DFT results

[r²SCAN] a Ge dangling bond (backed by three Ge) near the interface of GeO2 on Ge(001), 1.5 Å into the Ge from interface 2, total charge 0, reaction: Ge• + H2O → Ge-OH + H (remark: one path at one site in one model; the end is hardly a minimum; more than one step, with one saddle converged; only H's modes are counted; not checked against measurements): zero-point correction to the forward barrier (with hydrogen) = -0.288 eV, zero-point correction to the forward barrier (with deuterium) = -0.203 eV, zero-point correction to the reverse barrier (with hydrogen) = -0.013 eV, zero-point correction to the reverse barrier (with deuterium) = -0.009 eV, zero-point correction to the reaction energy (with hydrogen) = -0.274 eV, zero-point correction to the reaction energy (with deuterium) = -0.194 eV